Calculated properties

| Formula | System | Functional | Remark | Result |
|---|---|---|---|---|
| the reaction MoCp(CO)2* → MoCp(CO)* + CO* on Mo(110) | - | harmonic transition-state theory on rev-vdW-DF2 | this method missed its lab check on barriers | log10 of the rate constant of the forward reaction in s⁻¹ at 200 °C 3.3; log10 of the rate constant of the forward reaction in s⁻¹ at 300 °C 5.1; log10 of the rate constant of the forward reaction in s⁻¹ at 400 °C 6.3 |
| surface reaction CH₃C(CH₂)O(ads) + O(ads) → CH₂C(CH₂)O(ads) + OH(ads) on Ru(10-15) | - | harmonic transition-state theory on r²SCAN+rVV10//rev-vdW-DF2 | the same calculation in rev-vdW-DF2 missed its lab check on barriers; the barrier may be too low, as DFT didn't follow the whole path | log10 of the forward rate coefficient in s⁻¹ per surface site at 200 °C, for unit coverages of the reactants -1.3; log10 of the forward rate coefficient in s⁻¹ per surface site at 300 °C, for unit coverages of the reactants 1.1; log10 of the forward rate coefficient in s⁻¹ per surface site at 400 °C, for unit coverages of the reactants 2.7; base-10 logarithm of the per-site reverse rate constant in s⁻¹ at 300 °C and unit coverages 1.7 |
| elementary step BF₂* + * → BF* + F* on Rh(111) | - | harmonic transition-state theory on optB88-vdW//rev-vdW-DF2 | the same calculation in rev-vdW-DF2 missed its lab check on barriers | log10 of the rate constant of the forward reaction in s⁻¹ at 200 °C 2.8; log10 of the rate constant of the forward reaction in s⁻¹ at 300 °C 4.5; log10 of the rate constant of the forward reaction in s⁻¹ at 400 °C 5.7; base-10 logarithm of the per-site reverse rate constant in s⁻¹ at 300 °C and unit coverages 9.3 |
| elementary step CHCHCHCHCHC* + * → CHCHCCHCHC* + H* on Ni(111) | - | harmonic transition-state theory on optB88-vdW//rev-vdW-DF2 | the same calculation in rev-vdW-DF2 missed its lab check on barriers | log10 of the rate constant of the forward reaction in s⁻¹ at 200 °C 7.5; log10 of the rate constant of the forward reaction in s⁻¹ at 300 °C 8.6; log10 of the rate constant of the forward reaction in s⁻¹ at 400 °C 9.3; base-10 logarithm of the per-site reverse rate constant in s⁻¹ at 300 °C and unit coverages 8.0 |
| elementary step SiHF₃* + * → SiF₃* + H* on Ir(211) | - | harmonic transition-state theory on rev-vdW-DF2 | this method missed its lab check on barriers; it probably has a faster way to split; DFT didn't follow the whole path | log10 of the rate constant of the forward reaction in s⁻¹ at 200 °C 5.0; log10 of the rate constant of the forward reaction in s⁻¹ at 300 °C 6.2; log10 of the rate constant of the forward reaction in s⁻¹ at 400 °C 7.0; base-10 logarithm of the per-site reverse rate constant in s⁻¹ at 300 °C and unit coverages -9.2; log₁₀ of the surface reaction probability per collision from the gas phase at 300 °C -6.9 |
| Rh(CH₃NC(CH₃)NCH₂)* → Rh* + CH₃NC(CH₃)NCH₂* over the Al/Rh-terminated RhAl (110) surface | - | harmonic transition-state theory on rev-vdW-DF2 | this method missed its lab check on barriers; an earlier saddle may be higher | log10 of the rate constant of the forward reaction in s⁻¹ at 200 °C 8.7; log10 of the rate constant of the forward reaction in s⁻¹ at 300 °C 9.3; log10 of the rate constant of the forward reaction in s⁻¹ at 400 °C 9.8; base-10 logarithm of the per-site reverse rate constant in s⁻¹ at 300 °C and unit coverages 9.4 |
| reaction TiI* → Ti* + I* on Si-terminated C54-TiSi2(111) precovered with 8.8 Si per nm² | 1.36 nm² cell | harmonic transition-state theory on r²SCAN+rVV10//rev-vdW-DF2 | the same calculation in rev-vdW-DF2 missed its lab check on clean surfaces' barriers; no saddle was found on the path | log10 of the rate constant of the forward reaction in s⁻¹ at 200 °C 3.0; log10 of the rate constant of the forward reaction in s⁻¹ at 300 °C 4.8; log10 of the rate constant of the forward reaction in s⁻¹ at 400 °C 6.1; base-10 logarithm of the per-site reverse rate constant in s⁻¹ at 300 °C and unit coverages 11.2 |
| elementary step SiH₃F* → SiH₃* + F* at the Ni/Si-terminated (111) surface of NiSi | - | harmonic transition-state theory on rev-vdW-DF2 | this method missed its lab check on barriers | log10 of the rate constant of the forward reaction in s⁻¹ at 200 °C 4.5; log10 of the rate constant of the forward reaction in s⁻¹ at 300 °C 5.7; log10 of the rate constant of the forward reaction in s⁻¹ at 400 °C 6.7; base-10 logarithm of the per-site reverse rate constant in s⁻¹ at 300 °C and unit coverages -4.4; log₁₀ of the surface reaction probability per collision from the gas phase at 300 °C -6.7 |